The band of the Si-O stretch of OH bonded to Si (mixed with the bend of OH bonded to Si; motion of the slab's own bonds; 5 modes per cell) at the reacting site before the step O-H* + Hf(OEt)4 → O-Hf(OEt)3* + EtOH on α-cristobalite SiO2(101) with 4.9 single silanols per nm² (1.6 nm² cell) was studied in GGA-PBEsol (remark: not checked against measurements), where its absolute IR intensity A per cell (E-field perpendicular to the surface) equals 300 km/mol.